Computed values

r²SCAN+rVV10 gives Ac(110) with a Co2MnGe(110) overlayer, lattice match 2 an interfacial work of separation of 2.13 J m-2, a shortest nearest-neighbour distance across the interface of 2.56 Å and a ΔΦ (Co2MnGe relative to Ac) of 1.89 eV. a dielectric-dependent hybrid + SOC predicts that NaxAg1−xNbO3 (x = 0.5)/YScO3, (001) orientation, at the in-plane lattice constant of SrTiO3 (remark: this method failed a lab check: barrier for electrons) has a band offset CBM(YScO3) − CBM(Na0.5Ag0.5NbO3) of 3.60 eV. r²SCAN+rVV10 gives body-centered cubic W(110) with a Pd3B(001) overlayer, lattice match 2 an interfacial work of separation of 4.34 J m-2, a shortest nearest-neighbour distance across the interface of 2.18 Å and a ΔΦ (Pd3B relative to W) of 0.0227 eV. r²SCAN+rVV10 gives R-3m Sr2NI(10-11) on P42/mmc PtS(110) an interfacial work of separation of 1.27 J m-2, a shortest nearest-neighbour distance across the interface of 1.95 Å and an interface dipole of -2.21 eV. r²SCAN+rVV10 with HSE06 band edges predicts that a Ti2O(0001) contact to InAs(111)A (remark: this method failed a lab check: a barrier's change between two metals on one substrate) has an n-type Schottky barrier of 0.0353 eV and a p-type Schottky barrier of 0.255 eV. r²SCAN+rVV10 predicts that BaMg2Sb2(0001) with a NdGa2(0001) overlayer (remark: this method failed a lab check: work of separation) has an interfacial work of separation of 1.40 J m-2. r²SCAN+rVV10 gives CaSO4(010) with a MoSi2(001) overlayer, lattice match 4 (remark: this method failed a lab check: work of separation) an interfacial work of separation of 0.283 J m-2. r²SCAN+rVV10 gives CuPN2(110) with a Ca(100) overlayer, lattice match 2 a shortest nearest-neighbour distance across the interface of 2.23 Å and an interface dipole of -2.47 eV. r²SCAN+rVV10 with HSE06 band edges predicts that CuGaSe2(110) covered by Ba3As2O8(01-12) has a band offset VBM(Ba3As2O8) − VBM(CuGaSe2) of -3.20 eV and a band offset CBM(Ba3As2O8) − CBM(CuGaSe2) of 1.71 eV. r2SCAN meta-GGA predicts that CaMg5Zn2(121) [No. 71] has a surface formation energy of 0.78 J m-2. HSE06 with r²SCAN's spin-orbit shift gives MoSSe on PdSe2 a calculated Eg(PdSe2) of 2.25 eV and a calculated Eg(MoSSe) of 1.94 eV. r²SCAN+rVV10 with HSE06 band edges gives C2/c Y2SiO5(11-1) on I4/mcm SrS2(100) a band offset VBM(Y2SiO5) − VBM(SrS2) of -3.06 eV and a band offset CBM(Y2SiO5) − CBM(SrS2) of 1.13 eV. r²SCAN+rVV10 with HSE06 band edges predicts that monolayer MoTe2 on Ag(111) (remark: this method failed a lab check: a barrier's change between two contacts, against spectra) has an n-type Schottky barrier of 0.431 eV and a p-type Schottky barrier of 0.945 eV. r²SCAN+rVV10 gives PbSe(111) with a hexagonal CdSe(0001)A overlayer an interfacial work of separation of 0.587 J m-2, a shortest nearest-neighbour distance across the interface of 2.69 Å and an interface dipole of 0.532 eV. r²SCAN+rVV10 with HSE06 band edges gives ZnTe(100) covered by SnSe(010) [Cmcm] a band offset VBM(SnSe) − VBM(ZnTe) of -0.0228 eV and a band offset CBM(SnSe) − CBM(ZnTe) of -1.57 eV. r²SCAN+rVV10 gives HgIn(01-12) with a CaTi2O4(001) overlayer an interfacial work of separation of 1.41 J m-2, a shortest nearest-neighbour distance across the interface of 3.15 Å and a ΔΦ (CaTi2O4 relative to HgIn) of -0.958 eV. r²SCAN+rVV10 with HSE06 band edges gives a PrMg(100) contact to Cu2MgSiS4(010) (remark: this method failed a lab check: a barrier's change between two metals on one substrate; 4f levels left out) an n-type Schottky barrier of 0.963 eV and a p-type Schottky barrier of 2.14 eV. r²SCAN+rVV10 with HSE06 band edges gives a BaMoO3(100) contact to La2SiO5(10-1) (remark: this method failed a lab check: a barrier's change between two metals on one substrate) an n-type Schottky barrier of 2.48 eV and a p-type Schottky barrier of 3.77 eV. a dielectric-dependent hybrid + SOC predicts that YInO3/SrZrO3, (001) orientation, at the in-plane lattice constant of BiScO3 (remark: this method failed a lab check: barrier for electrons) has a band offset CBM(SrZrO3) − CBM(YInO3) of 0.394 eV. HSE06 + SOC predicts that In0.3125Al0.6875As0.1875Sb0.8125/GaSb on InAs(001) has a band offset CBM(GaSb) − CBM(In0.3125Al0.6875As0.1875Sb0.8125) of -0.407 eV, a band offset VBM(In0.3125Al0.6875As0.1875Sb0.8125) − VBM(GaSb) of -0.320 eV, a calculated Eg(In0.3125Al0.6875As0.1875Sb0.8125) of 1.34 eV and a calculated Eg(GaSb) of 0.610 eV. a dielectric-dependent hybrid + SOC predicts that β-AlxIn1−xGaO3 (x = 0.75)/β-Al1.5In0.25Ga0.25O3, (010) orientation, at the in-plane lattice constant of β-Al1.25Ga0.75O3 (remark: this method failed a lab check: barrier for holes) has a band offset VBM(β-Al0.75In0.25GaO3) − VBM(β-Al1.5In0.25Ga0.25O3) of 0.257 eV. r²SCAN+rVV10 gives V2Se9(110) with an AlInN2(100) [wurtzite (11-20)] overlayer an interfacial work of separation of 1.04 J m-2, a shortest nearest-neighbour distance across the interface of 1.86 Å and an interface dipole of -1.09 eV. r²SCAN+rVV10 predicts that the interface between Ni(111) and HfO2(111) (baddeleyite type) (remark: this method failed a lab check: a work of adhesion's change between two substrates) has an interfacial work of separation of 1.51 J m-2, an effective work of adhesion min(W_sep, 2γ_metal) of 1.51 J m-2 and a contact angle (CA) of 113 deg. r²SCAN+rVV10 gives a vertical PtSe2/PtSeTe heterostructure of monolayers an Eb of 15.1 meV/Å^2, an interlayer distance of 3.58 Å and an interface dipole of 0.197 eV. r²SCAN+rVV10 with HSE06 band edges predicts that R3m KNO3(11-20) on Fm-3m GeTe(100) has a band offset VBM(KNO3) − VBM(GeTe) of -3.47 eV and a band offset CBM(KNO3) − CBM(GeTe) of 1.31 eV. r²SCAN+rVV10 predicts that I4/mmm BaO2(110) on Pc Ag2ZnSiO4(010) has an interfacial work of separation of 0.932 J m-2, a shortest nearest-neighbour distance across the interface of 2.00 Å and an interface dipole of -1.86 eV. r2SCAN meta-GGA gives the a-SiO2/Ga3W interface (remark: a learned potential made the glass) an effective work function of the metal on the dielectric of 4.30 eV, a Φm of the separated electrode of 4.38 eV and an ideal work of separation with unrelaxed surfaces of 0.146 J m-2. r²SCAN+rVV10 with HSE06 band edges predicts that monolayer GeSe on Nb(100) (remark: the sheet didn't stay whole; this method failed a lab check: a barrier's change between two contacts, against spectra) has an n-type Schottky barrier of 0.980 eV and a p-type Schottky barrier of 0.890 eV. r²SCAN+rVV10 with HSE06 band edges gives I4/mmm Ca4As2O(103) on Pnma Sb2Se3(100) a band offset VBM(Ca4As2O) − VBM(Sb2Se3) of 0.0491 eV and a band offset CBM(Ca4As2O) − CBM(Sb2Se3) of 0.568 eV. r²SCAN+rVV10 predicts that Ge2Sb2Te5(0001) with a Mo(111) overlayer has a shortest nearest-neighbour distance across the interface of 2.73 Å and an interface dipole of -0.105 eV. HSE06 + SOC predicts that ZnS1−xSex (x = 0.875)/GaAs, (110) orientation, at the in-plane lattice constant of GaAs (remark: this method failed a lab check: barrier for electrons) has a band offset CBM(GaAs) − CBM(ZnS0.125Se0.875) of -0.0439 eV. r²SCAN+rVV10 with HSE06 band edges predicts that the Cr(100)/WSe2 monolayer junction (remark: this method failed a lab check: a barrier's change between two contacts, against spectra) has an n-type Schottky barrier of 0.662 eV and a p-type Schottky barrier of 1.09 eV.